Zr$_{0.875}$Sn$_{0.125}$O$_2$ (#14), random-alloy phase by DFT-HSE06 -> calculated band gap E$_g$ 5.08 eV
orthorhombic CuCaO$_2$ (#65), neutral Cu vacancy, in the copper-rich limit by DFT-r2SCAN (remark: Another defect let the crystal relax to a form that is 9 meV per atom lower, so the crystal is unstable at 0 K, and these numbers are for the undistorted form) -> formation energy of the unrelaxed defect 2.92 eV, change in total magnetic moment 1 Bohr magnetons
triclinic AgP$_{15}$ (#2), Se replacing P, 2i site at (0.37, 0.55, 0.63) by r2SCAN+rVV10 with HSE06 band edges -> no-phonon line energy for hole trapping by the defect in charge state 0 1.11 eV, lattice relaxation energy for hole capture by the 0 charge state 0.49 eV, average phonon energy for hole capture in charge state 0 17 meV, lower bound to the Huang-Rhys S factor for hole capture at a centre in charge state 0 28.6, classical activation barrier to radiationless hole capture at a centre of charge 0 0.19 eV, peak emission energy E$_{em}$ for hole capture at charge 0 (if radiative) 0.62 eV
orthorhombic ordered Cd$_{0.25}$Zn$_{0.75}$Se (#38), Cd vacancy by r2SCAN+rVV10 with HSE06 band edges -> zero-phonon line for electron capture in charge state -1 1.08 eV
painite (CaAl$_9$ZrO$_{18}$B), (11$\bar{2}$0) surface, terminated by a half layer of Ca$_2$Zr$_2$B$_2$, with O beneath, from the bulk band edges by DFT-HSE06 -> EA 0.65 eV
tetragonal Zn$_2$CdMg$_2$Te$_5$ (#119) by r2SCAN+rVV10 -> nearest-neighbour bond length d(Zn–Te) 2.66 Å, nearest-neighbour bond length d(Mg–Te) 2.77 Å, nearest-neighbour bond length d(Cd–Te) 2.81 Å
monoclinic C$_{12}$H$_{10}$MgO$_5$S (#15), Mg vacancy by r2SCAN+rVV10 with HSE06 band edges (remark: further charges may be stable) -> number of unpaired spins in charge state 0 2, number of unpaired spins in charge state -1 1, number of unpaired spins in charge state -2 0.00
hexagonal Co$_7$Ge$_4$ (10$\bar{1}$1) surface (#187), terminated by a half layer of Ge, with Co, Ge and 2 Co beneath by DFT-r2SCAN -> E$_{vac}$ − E$_F$ 4.71 eV
hexagonal Sn$_3$Zr$_5$Se (11$\bar{2}$2) surface (#193), Sn-terminated, with 2 Zr beneath by DFT-r2SCAN -> out-of-plane displacement of outer tin atoms (positive away from the slab centre) -0.10 Å
hexagonal CuTmSi (0001) surface (#194), terminated by a half layer of Tm, with CuSi beneath by DFT-r2SCAN -> out-of-plane displacement of outer thulium atoms (positive away from the slab centre) -0.33 Å
MgCdTeSe (R3m), Nd on Cd's site, in the growth that favours it most by r2SCAN+rVV10 with HSE06 band edges (remark: further charges may be stable) -> ΔH$_f$ (E$_F$ = E$_{VBM}$ + E$_g$/2) 1.37 eV
GaN, complex of C replacing N and Cd replacing Ga by DFT-HSE06 (remark: shallow levels aren't counted) -> lowest stable charge state -2 e
monoclinic AsSF (#11), S on the F site by DD-RSH-CAM -> (+/0) level relative to the valence band maximum 1.37 eV, donor ionization energy (+/0) 2.87 eV, acceptor ionization energy (0/-) 1.61 eV, (0/-) level's depth below the conduction band minimum 2.63 eV
monoclinic Ru$_2$Y$_5$O$_{12}$ (11$\bar{2}$) surface (#12), O-terminated, with RuO$_4$ beneath, from the bulk band edges by DFT-HSE06 -> EA 4.12 eV
orthorhombic CaBa$_2$F$_6$ (013) surface (#71), F-terminated, with 2 F beneath, from the bulk band edges by DFT-HSE06 -> EA 0.19 eV
cubic GaSi$_{64}$ (111) surface (#215), terminated by 16 Si, with 15 Si beneath by DFT-r2SCAN -> E$_{vac}$ − E$_F$ 4.79 eV
orthorhombic In$_2$Ca$_5$N$_4$ (100) surface (#64), In2Ca5N4-terminated, with In2Ca5N4 beneath by DFT-r2SCAN -> direction-averaged surface stress (tensile positive) 1.2 N/m
V$_{0.5}$Mn$_{0.5}$O$_2$ (#62), random-alloy phase by r2SCAN+U -> formation energy -2.12 eV per atom
Cu2CdGeTe3S (Cm), Te on S's site, in the growth that favours it most by r2SCAN+rVV10 with HSE06 band edges -> defect formation energy at the valence band maximum (q = 0) 0.01 eV
cubic InZrPd$_2$ (110) surface (#225), InZrPd2-terminated, with InZrPd2 beneath by DFT-r2SCAN -> direction-averaged surface stress (tensile positive) 2.3 N/m
hexagonal ZnZr$_5$Sb$_3$ (0001) surface (#193), terminated by a half layer of Zr$_2$Zn, with Zr$_3$Sb$_3$ beneath by DFT-r2SCAN -> E$_{vac}$ − E$_F$ 3.27 eV
triclinic CuC$_6$O$_4$N$_8$H$_4$ (#2) by r2SCAN+rVV10 -> bulk interlayer spacing 5.93 Å, shortest interatomic distance between layers 2.58 Å
Sc$_{0.5}$Sr$_{0.5}$Ge (#63), random-alloy phase by DFT-r2SCAN -> formation energy -0.66 eV per atom
monoclinic HfI$_4$ (#15), Zr replacing Hf by r2SCAN+rVV10 with HSE06 band edges -> number of unpaired spins in charge state 0 0.00, number of unpaired spins in charge state -1 1
tetragonal SnMg$_2$SiAs$_4$ (#82), Sn vacancy by r2SCAN+rVV10 with HSE06 band edges (remark: further charges may be stable) -> (2+/+) level relative to the valence band maximum 0.49 eV, (2+/+) level's depth below the conduction band minimum 1.40 eV, (+/0) level relative to the valence band maximum 0.63 eV, donor ionization energy (+/0) 1.26 eV
MnInO3 (P63cm), neutral O vacancy, site 4b at 1/3 2/3 0.48, O-rich by r2SCAN+U -> change in total magnetic moment 0.0 Bohr magnetons
cubic GeTe (Fm-3m), (111) surface, ending in half a plane of Ge over Te by r2SCAN+rVV10 -> direction-averaged surface stress (tensile positive) 0.1 N/m
AlN, complex of C replacing N and H at an interstitial site by DFT-HSE06 -> net spin moment at charge +1 1 Bohr magnetons, net spin moment at charge 0 0 Bohr magnetons, net spin moment at charge -2 0 Bohr magnetons
6H-SiC, Al replacing Si, 2a site at (0, 0, 0) by r2SCAN with HSE06 band edges (remark: further charges may be stable) -> number of unpaired spins in charge state 0 1, number of unpaired spins in charge state -1 0.00
monoclinic CuSi$_2$P$_3$ (#9), Cu on the Si site, 4a site at (0.01, 0.25, 0.5) by r2SCAN with HSE06 band edges (remark: further charges may be stable) -> acceptor ionization energy (0/-) 0.05 eV, (0/-) level's depth below the conduction band minimum 0.93 eV, (-/2-) level relative to the valence band maximum 0.51 eV, (-/2-) level's depth below the conduction band minimum 0.47 eV, (2-/3-) level relative to the valence band maximum 0.88 eV, (2-/3-) level's depth below the conduction band minimum 0.10 eV
SrSnSi3O9 (P-6c2), P on Si's site by r2SCAN with HSE06 band edges -> number of unpaired spins in charge state +1 0.00, number of unpaired spins in charge state 0 1, number of unpaired spins in charge state -1 0.00
tetragonal Mn$_4$YLaGe$_4$ (001) surface (#123), terminated by a half layer of La, with Ge beneath by DFT-r2SCAN -> direction-averaged surface stress (tensile positive) 0.9 N/m